First-principles data

originally adsorbate-free (111) facet of bixbyite In2O3 after an uptake of 1.7 HBr per nm², removal of one surface atom as H2O(g), 1.78 nm² cell by r²SCAN+rVV10 (remark: not checked against measurements; an upper bound) -> ΔE_rem (minimum over sites found, any ligands supplied by the surface) 2.75 eV
gas-phase reaction MgEt2 → MgEt + Et by a collision-limit estimate on PBE0-D3(BJ) (remark: not checked against measurements) -> upper limit of log10 k∞ (k∞ in s⁻¹) at 200 °C -4.4, upper limit of log10 k∞ (k∞ in s⁻¹) at 300 °C -0.3, upper limit of log10 k∞ (k∞ in s⁻¹) at 400 °C 2.6
MgAlSi in No. 62 by RPBE (remark: not checked against measurements) -> ballistic conductance per unit area across the (001) plane 0.580 ×10¹⁵ S/m², ballistic conductance per unit area across the (100) plane 0.311 ×10¹⁵ S/m², ballistic conductance per unit area across the (010) plane 0.672 ×10¹⁵ S/m², ballistic conductance per unit area across the (110) plane 0.599 ×10¹⁵ S/m², ballistic conductance per unit area across the (101) plane 0.436 ×10¹⁵ S/m², ballistic conductance per unit area across the (011) plane 0.641 ×10¹⁵ S/m²
interstitial O in amorphous InGaZnO4 (cooled at 3 K/ps), at a site where it rests at charge 0 as a peroxide ion, with O bonded to Ga at 1.93 Å, Ga at 1.94 Å, and O bonded to In at 2.25 Å, Zn at 2.38 Å by HISS (remark: a learned potential made the glass; not checked against measurements, and a related check on crystals missed; a single hole may be bound too weakly; one site in one model) -> (−/0) level's depth below the conduction band minimum 0.89 eV, (2−/−) level's depth below the conduction band minimum 1.60 eV, acceptor ionization energy (−/0) 2.61 eV, (2−/−) level relative to the valence band maximum 1.89 eV
amorphous oxide with a metal composition of In:Ga:Zn = 4:1:1, O atom (bonded to 4 In; 2.78 Å from the defect) at an O vacancy holding one H (charge -1; as H on metal; the missing O was bonded to 3 In and 1 Ga; nearest metals In at 2.2 Å, In at 2.2 Å, Ga at 2.6 Å, In at 2.9 Å and In at 3.0 Å) by r2SCAN meta-GGA (remark: such values missed their lab check; a learned potential made the glass; metals trap two of the electrons, and in HSE06 such forms are almost never as stable as charge +1; includes a lasting rearrangement of the glass) -> electric quadrupole coupling constant C_Q of the O-17 nucleus 2.57 MHz, quadrupolar asymmetry parameter η_Q 0.74
Hf0.5Zr0.5O2 in the polar orthorhombic Pca2_1 phase, (001) film at +2% biaxial strain, one quasi-random Hf16Zr16O64 cell, lowest unconstrained path found for polarization reversal in 32 formula units by HSE06 on r²SCAN+rVV10 geometries -> theoretical E_g (at the transition state) 5.82 eV
gas-phase reaction TiCp2Et2 → TiCp2HEt + C2H4 by transition-state theory on CCSD(T)//PBE0-D3(BJ) (remark: not checked against measurements) -> log10 of the high-pressure-limit rate constant in s⁻¹ at 200 °C -1.1, log10 of the high-pressure-limit rate constant in s⁻¹ at 300 °C 1.3, log10 of the high-pressure-limit rate constant in s⁻¹ at 400 °C 3.0
pristine C54-TiSi2(001), reaction Hf(NMe2)4 → Hf(NMe2)3* + NMe2* (Hf(NMe2)4 = tetrakis(dimethylamido)hafnium) at a full inhibitor layer of butanal (bound by butanal → C4H7O* + H*; 3.8 per nm²), less one molecule per cell,, 1.57 nm² cell, gas at 10 Pa by transition-state theory on r²SCAN+rVV10 (remark: not checked against measurements; from a constrained structure, not a true saddle; the inhibitors move aside, over an unknown barrier; the slab has a lower form; with estimated vibrations) -> log10 of the pre-exponential factor for the reaction from the adsorbed state in s⁻¹ at 250 °C 8.1, log10 of the first-order rate constant for reaction of the adsorbed species, in s⁻¹, at 250 °C -11.9